Calculated properties

formula  symmetry  system  theory  remark  net spin moment [Bohr magnetons per atom]  experiment
TiIrAg2  No. 123  -  HSE12s  -  0.27  -
TiAg  No. 51  -  TM  -  0.53  -
PdNi2Ga  P4/mmm  -  AM05+SOC  -  0.18  -
MnCo4Al2In  No. 47  -  PBEsol  -  0.57  -
MnPd2In  No. 225  -  r2SCAN  -  1.11  -
BaCrF6  No. 166  at 8 GPa  SOGGA11  -  0.25  -
Cs2MoF5  P4/mmm  -0.75% biaxial strain in the (001) plane  LDA  not the ground state  0.38  -
MgMnNi4Au2N2  No. 139  -  r2SCAN+rVV10  not the ground state  0.37  -
Cs2KMoF6  No. 225  -  PBEsol  -  0.30  -
tetragonal MoO2  -  -  LDA+U  -  0.47  -
Mn3Pb  P4mm  on the lattice of Mn3Sn  HSE06  -  0.00  -
L12 Fe3Ge  -  +1.6% biaxial strain in the (001) plane, other dimensions held  HSE06  -  2.14  unstrained Fe3Ge (cubic L1_2 (ε1), Pm-3m): saturation moment per atom = 1.65 μB (0 K)